## Ge-substituted Pca2₁ Hf0.75Zr0.25O2, 6.25% of cation sites, unstressed, one Hf23Zr7Ge2O64 special quasi-random structure, single-domain, long axis labelled 1, positive 3 along the polarization relative to the fluorite parent phase
r2SCAN meta-GGA results
remark: not checked against measurements
piezoelectric constant d33,f of a clamped film (along c): -4.55 pm/V

## polar orthorhombic (Pca21) Hf0.5Zr0.5O2 with Sn on 6.25% of the cation sites, (111) film at +2% biaxial strain, one quasi-random Hf15Zr15Sn2O64 cell, single domain, axis 1 the long one and 3 along the polarization as counted from fluorite
DFT-LDA results
remark: not checked against measurements
piezoelectric constant d33,f of a clamped film (along its normal): -1.16 pm/V

## polar orthorhombic (Pca21) Hf0.5Zr0.5O2 with Al on 3.12% of the cation sites and P on 3.12% of the cation sites, stress-free, one quasi-random Hf15Zr15AlPO64 cell, single domain, axis 1 the long one and 3 along the polarization as counted from fluorite
r²SCAN+rVV10 results
remark: not checked against measurements
piezoelectric constant d33,f of a clamped film (along c): -3.77 pm/V

## Pca2_1 HfO2:(Al,Gd) with 6.25% Al and 6.25% Gd on the cation sublattice and 3.12% charge-compensating V_O on the O sublattice, unstressed, one Hf28Al2Gd2O62 special quasi-random structure, single-domain, long axis labelled 1, positive 3 along the polarization relative to the fluorite parent phase
DFT (PBEsol) results
remark: not checked against measurements; the polar phase is strongly distorted; functionals disagree widely
piezoelectric constant d33,f of a clamped film (along c): -9.37 pm/V

## La- and Mo-codoped o-Hf0.5Zr0.5O2 (Pca2₁), La at 12.5% and Mo at 6.25% of the cation sublattice, unstressed, one Hf13Zr13La4Mo2O64 special quasi-random structure, single-domain, long axis labelled 1, positive 3 along the polarization relative to the fluorite parent phase
r²SCAN+rVV10 results
remark: not checked against measurements
piezoelectric constant d33,f of a clamped film (along c): -6.04 pm/V

## calcium- and titanium-codoped wurtzite GaN, with 8.33% and 8.33% of cation sites occupied, respectively, (0001) film, 0% biaxial strain, one Ga40Ca4Ti4N48 SQS, single-domain
r2SCAN meta-GGA results
remark: the same calculation in r2SCAN+rVV10 missed its lab check
piezoelectric constant d33,f of a clamped film (along its normal): 3.60 pm/V